According to optB88-vdW//rev-vdW-DF2, Ru(C6H6)(chd) adsorbed on Ru(0001) precovered with 7.5 NH per nm² (1.59 nm² cell, chd: 1,3-cyclohexadiene) (remark: the same calculation in rev-vdW-DF2 missed its lab check on clean surfaces) has an energy of adsorption (negative = exothermic) of -1.04 eV.
According to HSE06 on r2SCAN+rVV10 geometries, ZrO2:N in the monoclinic P21/c phase, N on 3.12% of the anion sublattice, compensating V_O on 1.56% of sites (in-plane lattice fixed to that of the (001)-oriented polar phase under -2% biaxial strain, own lowest-energy orientation, Zr32O61N2 supercell) (remark: not checked against measurements) has a calculated band-gap energy (counting any defect levels) of 4.7 eV.
According to transition-state theory with Eckart tunneling on PBE0-D3(BJ)//ωB97X-D3(BJ), SiH3CH3 + HCl → SiH3Cl + CH4 (gas-phase protonolysis) (remark: the same calculation in ωB97M-V missed its lab check on rates) has a common logarithm of the high-pressure limiting rate coefficient in cm³ molecule⁻¹ s⁻¹ at 100 °C of -34.5, a common logarithm of the high-pressure limiting rate coefficient in cm³ molecule⁻¹ s⁻¹ at 200 °C of -29.9, a common logarithm of the high-pressure limiting rate coefficient in cm³ molecule⁻¹ s⁻¹ at 300 °C of -26.9 and a common logarithm of the high-pressure limiting rate coefficient in cm³ molecule⁻¹ s⁻¹ at 400 °C of -24.7.
At the transition-state theory on optB88-vdW//r2SCAN+rVV10 level, the reaction [C3H8N]* + Hf(NMe2)4 → NMe2* + [C3H8N]Hf(NMe2)3* (Hf(NMe2)4 = tetrakis(dimethylamido)hafnium) at a full inhibitor layer of trimethylamine (bound by NMe3 → C3H8N* + ½ H2; 3.4 per nm²), less one molecule per cell, on clean W(110) (lateral cell area 1.48 nm², under 10 Pa of gas) (remark: not checked against measurements; an unconfirmed saddle; with estimated vibrations) shows a log k (base 10, k in s⁻¹) for the surface reaction from the adsorbed state at 250 °C of -7.6.